Computed values

According to LAK with a full core hole on r2SCAN geometries, an O atom (neighbours Ga at 2.02 Å (which has 5 O), In at 2.12 Å (5 O), In at 2.18 Å (6 O), Zn at 2.20 Å (5 O)) in InGaZnO4 (amorphous, quench rate = 3 K/ps) (quenched structure 3, no defects, broadening of 1 eV, energy axis shifted so the ZnO peak matches experiment) (remark: such values missed their lab check; a learned potential made the glass) has a leading-edge position of the O K-edge XAS at σ_abs = 0.25 Mb of 531.55 eV, a centre of gravity of the oxygen K-edge X-ray absorption spectrum over 528–548 eV of 538.41 eV, an energy position of peak 1 of 3 in the O K-edge X-ray absorption near-edge structure of 533.4 eV, an E_peak (O K-edge XAS, 2nd of 3 peaks) of 536.1 eV and an energy position of peak 3 of 3 in the O K-edge absorption spectrum of 540.4 eV.